PET-OMat-S (machine-learned potential) gives trigonal Hg₆S₃Se₂Te [P31m] a shear modulus (Hill average) of 13.89 GPa, a Young's modulus (Hill average) of 37.62 GPa, an elastic constant C11 of 62.21 GPa, an elastic constant C12 of 35.64 GPa, an elastic constant C13 of 29.65 GPa and an elastic constant C33 of 72.64 GPa.

PET-OMat-S (machine-learned potential) predicts that tetragonal Ca₂MgNAs [P4/mmm] has a shear modulus (Hill average) of 52.82 GPa, a Young's modulus (Hill average) of 125.1 GPa, an elastic constant C11 of 138.1 GPa, an elastic constant C12 of 16.55 GPa, an elastic constant C13 of 36.86 GPa and an elastic constant C33 of 139.6 GPa.

PBEsol predicts that monoclinic Pb₆S₂Se₃Te [C2/m] has a shear modulus (Hill average) of 29.42 GPa, a Young's modulus (Hill average) of 74.45 GPa, a Poisson's ratio (Hill average) of 0.266, a longitudinal speed of sound in a polycrystal of 3.360 km/s, a transverse speed of sound in a polycrystal of 1.898 km/s and an elastic Debye temperature of 206.2 K.

MACE-MPA-0 (machine-learned potential) gives Ca2LaTaO6 [R-3] a shear modulus (Hill average) of 60.37 GPa, a Young's modulus (Hill average) of 155.8 GPa, an elastic constant C11 of 230.1 GPa, an elastic constant C12 of 102.0 GPa, an elastic constant C13 of 69.34 GPa and an elastic constant C33 of 185.3 GPa.

PBEsol gives monoclinic In₂GaAsPSb [Cm] a shear modulus (Hill average) of 29.48 GPa, a Young's modulus (Hill average) of 75.46 GPa, a Poisson's ratio (Hill average) of 0.280, a Vickers hardness (empirical estimate) of 4.452 GPa, a longitudinal speed of sound in a polycrystal of 4.239 km/s and a transverse speed of sound in a polycrystal of 2.344 km/s.

SevenNet-l3i5+D3(BJ) (machine-learned potential) predicts that MgAg2SnSe4 [I-42m] has a shear modulus (Hill average) of 10.25 GPa, a Young's modulus (Hill average) of 28.78 GPa, an elastic constant C11 of 55.51 GPa, an elastic constant C12 of 46.94 GPa, an elastic constant C13 of 45.44 GPa and an elastic constant C33 of 63.00 GPa.

PET-MAD-S 1.6 (machine-learned potential) gives hexagonal Y₃CuZrS₇ [P6₃mc] a shear modulus (Hill average) of 16.18 GPa, a Young's modulus (Hill average) of 45.04 GPa, a Poisson's ratio (Hill average) of 0.392, a longitudinal speed of sound in a polycrystal of 4.678 km/s, a transverse speed of sound in a polycrystal of 1.971 km/s and an elastic Debye temperature of 238.8 K.

LDA predicts that TlK4CuO2S [P4/mmm] has a shear modulus (Hill average) of 12.62 GPa, a Young's modulus (Hill average) of 33.72 GPa, an elastic constant C11 of 59.44 GPa, an elastic constant C12 of 7.75 GPa and an elastic constant C13 of 25.23 GPa.

HISS gives Ag2Sc2SSe3 [C2] a shear modulus (Hill average) of 10.14 GPa, a Young's modulus (Hill average) of 28.53 GPa, a highest zone-centre vibration of the computed cell of 351.5 cm⁻¹, a Poisson's ratio (Hill average) of 0.407, a longitudinal speed of sound in a polycrystal of 3.823 km/s and a transverse speed of sound in a polycrystal of 1.513 km/s.

PET-OMAD-S (machine-learned potential) gives orthorhombic IrAl₇ [Pmmm] a shear modulus (Hill average) of 47.51 GPa, a Young's modulus (Hill average) of 124.0 GPa, a Poisson's ratio (Hill average) of 0.305, a longitudinal speed of sound in a polycrystal of 5.718 km/s, a transverse speed of sound in a polycrystal of 3.027 km/s and an elastic Debye temperature of 406.1 K.

PBEsol gives BaPtGa [P63/mmc] a shear modulus (Hill average) of 11.67 GPa, a Young's modulus (Hill average) of 32.97 GPa, an elastic constant C11 of 102.3 GPa, an elastic constant C12 of 87.30 GPa, an elastic constant C13 of 40.87 GPa and an elastic constant C33 of 65.84 GPa.

SG4 gives cubic ZnLa₃O [Pm3̄m] a shear modulus (Hill average) of 37.35 GPa, a Young's modulus (Hill average) of 94.95 GPa, an elastic constant C11 of 135.6 GPa, an elastic constant C12 of 35.94 GPa, an elastic constant C44 of 30.75 GPa and a Poisson's ratio (Hill average) of 0.271.

PET-MAD-S 1.6 (machine-learned potential) gives Sc5Ir [C2/m] a shear modulus (Hill average) of 34.55 GPa, a Young's modulus (Hill average) of 87.72 GPa, a Poisson's ratio (Hill average) of 0.269, a longitudinal speed of sound in a polycrystal of 4.573 km/s, a transverse speed of sound in a polycrystal of 2.569 km/s and an elastic Debye temperature of 303.5 K.

PBE0-1/3 predicts that orthorhombic MgGa₂O₄ [Cmcm] has a shear modulus (Hill average) of 97.35 GPa, a Young's modulus (Hill average) of 253.1 GPa, a highest zone-centre vibration of the computed cell of 743.8 cm⁻¹, a Poisson's ratio (Hill average) of 0.300, a longitudinal speed of sound in a polycrystal of 7.636 km/s and a transverse speed of sound in a polycrystal of 4.081 km/s.

PET-OMat-S (machine-learned potential) predicts that monoclinic Ta₂Ru₂NiCo₃ [C2/m] has a shear modulus (Hill average) of 110.9 GPa, a Young's modulus (Hill average) of 286.8 GPa, a Poisson's ratio (Hill average) of 0.293, a longitudinal speed of sound in a polycrystal of 5.476 km/s, a transverse speed of sound in a polycrystal of 2.962 km/s and an elastic Debye temperature of 417.2 K.

SevenNet-l3i5 (machine-learned potential) predicts that triclinic K₆B₂Sb₃As [P1] has a shear modulus (Hill average) of 4.22 GPa, a Young's modulus (Hill average) of 11.44 GPa, a highest zone-centre vibration of the computed cell of 1070 cm⁻¹, a Poisson's ratio (Hill average) of 0.355, a longitudinal speed of sound in a polycrystal of 2.619 km/s and a transverse speed of sound in a polycrystal of 1.242 km/s.

PET-OMAD-S (machine-learned potential) predicts that orthorhombic HgCd₂S₂Se [Imm2] has a shear modulus (Hill average) of 15.27 GPa, a Young's modulus (Hill average) of 42.01 GPa, a Poisson's ratio (Hill average) of 0.376, a longitudinal speed of sound in a polycrystal of 3.562 km/s, a transverse speed of sound in a polycrystal of 1.589 km/s and an elastic Debye temperature of 180.1 K.

PBEsol predicts that monoclinic CaCdC₄N₄S₄ [C2] has a shear modulus (Hill average) of 5.74 GPa, a Young's modulus (Hill average) of 14.57 GPa, a Poisson's ratio (Hill average) of 0.269, a longitudinal speed of sound in a polycrystal of 2.767 km/s and a transverse speed of sound in a polycrystal of 1.555 km/s.

PET-MAD-S 1.6 (machine-learned potential) gives trigonal PbSi₄C₅ [P3m1] a shear modulus (Hill average) of 131.5 GPa, a Young's modulus (Hill average) of 317.8 GPa, an elastic constant C11 of 387.2 GPa, an elastic constant C12 of 95.72 GPa, an elastic constant C13 of 65.40 GPa and an elastic constant C33 of 406.6 GPa.

SevenNet-l3i5 (machine-learned potential) gives Cd3Sc3As3Se2S [Cm] a shear modulus (Hill average) of 9.62 GPa, a Young's modulus (Hill average) of 27.06 GPa, a highest zone-centre vibration of the computed cell of 276.0 cm⁻¹, an energy of mixing from CdScAsS and CdScAsSe in the R3m structure of 0.046 meV/atom, a Poisson's ratio (Hill average) of 0.406 and a longitudinal speed of sound in a polycrystal of 3.789 km/s.

PET-MAD-S 1.6 (machine-learned potential) gives orthorhombic HfPb₂GeO₈ [Pmmm] a shear modulus (Hill average) of 76.29 GPa, a Young's modulus (Hill average) of 200.8 GPa, a Poisson's ratio (Hill average) of 0.316, a longitudinal speed of sound in a polycrystal of 5.690 km/s, a transverse speed of sound in a polycrystal of 2.949 km/s and an elastic Debye temperature of 423.3 K.

LDA predicts that rhombohedral Ge₂Sn₃ [R3m] has a shear modulus (Hill average) of 31.58 GPa, a Young's modulus (Hill average) of 78.95 GPa, an elastic constant C11 of 96.83 GPa, an elastic constant C12 of 32.83 GPa, an elastic constant C13 of 27.32 GPa and an elastic constant C33 of 104.7 GPa.

PET-MAD-S 1.6 (machine-learned potential) predicts that tetragonal LiZn₂InO₄ [I4̄2m] has a shear modulus (Hill average) of 32.74 GPa, a Young's modulus (Hill average) of 89.01 GPa, an elastic constant C11 of 119.0 GPa, an elastic constant C12 of 97.29 GPa, an elastic constant C13 of 95.65 GPa and an elastic constant C33 of 137.2 GPa.

MACE-MPA-0 (machine-learned potential) predicts that tetragonal KCd₄Sb₃ [P4/mmm] has a shear modulus (Hill average) of 2.68 GPa, a Young's modulus (Hill average) of 7.72 GPa, an elastic constant C11 of 39.75 GPa, an elastic constant C12 of 11.86 GPa, an elastic constant C13 of 15.79 GPa and an elastic constant C33 of 26.20 GPa.